Calculations on a bilayer of MoSSe (Se-Mo-S from the bottom) on WSe2 midway between AbA BcB and AbA CaC stacking (sites lettered from the bottom, anions in capitals, strained to a common lattice) with rev-vdW-DF2 in Quantum ESPRESSO on VASP's geometries (remark: not checked against measurements; sensitive to the choice of valence shells) yield an energy relative to AbA BcB stacking of 13.38 meV per unit cell.